DFT results

Task: estimate the r2SCAN molecular dynamics result for a recoil event initiated on the nitrogen sublattice of BN (hexagonal BN structure, bonded to 3 B, 192-atom cell at 0 K, at r2SCAN+rVV10's lattice, kicked about 3° off [11-20], 33° from pointing at a bonded neighbour, on a line that passes 0.1 Å from the N atom 2.5 Å ahead).
Answer: maximum excursion d_max of the primary knock-on atom (PKA) following a recoil of 11.9 eV 0.76 Å, maximum excursion d_max of the primary knock-on atom (PKA) following a recoil of 17.2 eV 0.98 Å, maximum excursion d_max of the primary knock-on atom (PKA) following a recoil of 20.6 eV 1.12 Å, maximum excursion d_max of the primary knock-on atom (PKA) following a recoil of 24.8 eV 1.29 Å, maximum excursion d_max of the primary knock-on atom (PKA) following a recoil of 29.7 eV 1.71 Å and maximum excursion d_max of the primary knock-on atom (PKA) following a recoil of 32.6 eV 2.97 Å

Task: estimate the r2SCAN molecular dynamics result for a recoiling F atom in AlF3 (α-AlF3 structure, bonded to 2 Al, 176-atom cell at 0 K, kicked about 3° off the line of one of its bonds, away from that neighbour, 29° from pointing at a bonded neighbour, 57° from the c axis, on a line that passes 0.8 Å from the F atom 5.0 Å ahead).
Answer: maximum excursion d_max of the primary knock-on atom (PKA) following a recoil of 35.7 eV 3.63 Å, maximum excursion d_max of the primary knock-on atom (PKA) following a recoil of 39.1 eV 3.87 Å and maximum excursion d_max of the primary knock-on atom (PKA) following a recoil of 42.8 eV 3.99 Å